Simulation summary

HSE06-D3(BJ)//r2SCAN+rVV10 gives the reaction SiH2* → SiH* + H* (decomposition of an adsorbed fragment; the group's H moves to a surface Si atom that is two bonds from its site) bridging the two atoms of one dimer (Si and Si) on otherwise clean Si(001)-2×1, strained by +3.0% in its plane (2.51 nm² cell) (remark: r2SCAN+rVV10 missed its lab check on barriers; a bare dimer is flat rather than buckled in some state; on this stretched face a flat dimer may be lower; the path was followed in a higher electronic state) an E_act of 1.25 eV and a reverse barrier height Eb,rev of 1.10 eV.
r2SCAN+rVV10 gives the reaction OH* + MeSH → SMe* + H2O (MeSH = methanethiol) on amorphous HfO2 with 6.7 OH per 100 Å² of surface (1.19 nm² cell) (remark: not checked against measurements; one patch of a glass that a learned potential made; the product isn't quite the equation's) a ΔE_rxn (separated reactants → adsorbed products) of -0.48 eV and an overall reaction energy, separated reactants to separated products of 0.11 eV.
B2GP-PLYP-D3(BJ)//ωB97X-D3(BJ) predicts that the gas-phase ion-pair formation e⁻ + ZrMeCl3 → ZrCl3⁺ + CH3⁻ + e⁻ (remark: not checked against measurements) has a thermochemical threshold at 0 K of 10.87 eV.
RPBE//rev-vdW-DF2 predicts that cyclo[CH(SiI)CHCHCHCH]/MoSi2(10-11) (hexagonal, Si termination) (remark: the same calculation in rev-vdW-DF2 missed its lab check) has an energy of formation from HI(g), SiH4(g), CH4(g) and H2(g) of 5.30 eV.
DFT (r2SCAN) gives C interstitial migration in Ti2N (titanium nitride) (P42/mnm) (at rest C takes a site of N and pushes that atom out, at the highest saddle for diffusion in three dimensions, C next to 3 Ti, host N displaced off the lattice sites) an energy ħω of the lower of the two C modes transverse to the diffusion path (frozen lattice) of 78 meV and a ħω of C (stiffer of two modes perpendicular to the path, fixed host) of 84 meV.
ωB97M-V//ωB97X-D3(BJ) gives the gas-phase dissociation GaEt2Cl⁻ → GaEt2 + Cl⁻ (remark: not checked against measurements) a ΔE_diss(0 K) of 1.62 eV.
B2GP-PLYP-D3(BJ)//ωB97X-D3(BJ) gives the gas-phase dissociation MoF3Cl3 → MoF2Cl3 + F (remark: not checked against measurements) a BDE at 0 K of 3.17 eV.
DFT (r2SCAN) gives an O atom (bonded to 3 Hf at 2.07 to 2.21 Å; 4.2 Å into the amorphous HfO2 from the electrode's outer plane) in a stack of TaN(001)–amorphous HfO2–TaN(001) junction (remark: one small model of the interface) a q_Bader(O) in the ground state of -1.36 e and a number of extra electrons on the core-ionised atom in bands within approximately 1 eV of the Fermi level of 0.00.
rev-vdW-DF2 predicts that the reaction Ru(cymene)* + O* → Ru(cyclo[C(CH(CH3)2)CHCHC(CH2)CHCH])* + OH* on Ru(0001) (cymene: p-cymene) (remark: this method puts whole depositions too far uphill) has a ΔE_rxn (species adsorbed separately) of 0.24 eV.
r2SCAN+rVV10 gives one Ne atom in hydrogenated amorphous silicon nitride (SiN:H) with 20% H (modelled as Si44N62H26) (at one cell's bottleneck, in a ring of 9 Si and 9 N atoms, centred 1.43 Å from the nearest atom of the undisturbed glass, closest contact Ne to H 1.96 Å) (remark: not checked against measurements; the glass is a bond-switching model) an energy barrier for permeation from the gas phase to the highest saddle point on the most favourable path through the glass of 0.85 eV, an activation energy for diffusion, from the most stable site to the top of the easiest path through the glass of 0.92 eV and a zero-point energy correction to the permeation barrier of 0.03 eV.
r2SCAN+rVV10 gives free-standing α-Al2O3 in the corundum structure (R-3c, (10-10) slab, thickness = 12 cation layers) (indexed on a 4.8 × 4.8 × 13.0 Å cell, with 2 × (O added as a peroxide) on each face per 62 Å² cell) (remark: not checked against measurements) a surface excess stress parallel to the cell edge of length 4.75 Å (positive values indicate tension) of 1.36 N/m, a surface stress in the in-plane direction orthogonal to the 4.75 Å edge of the surface cell (positive values tensile) of 2.13 N/m and a magnitude of the shear component of the surface stress along the 4.75 Å axis of 0.00 N/m.
scalar-relativistic r2SCAN gives an isolated pair of neutral He and W atoms (lowest electronic state found, spin-unrestricted) a spin-squared expectation value ⟨S²⟩ at 1.4 Å of 6.08, a spin-squared expectation value ⟨S²⟩ at 1.5 Å of 6.11, a spin-squared expectation value ⟨S²⟩ at 1.6 Å of 12, a spin-squared expectation value ⟨S²⟩ at 1.8 Å of 12, a spin-squared expectation value ⟨S²⟩ at 2 Å of 12 and a spin-squared expectation value ⟨S²⟩ at 2.2 Å of 12.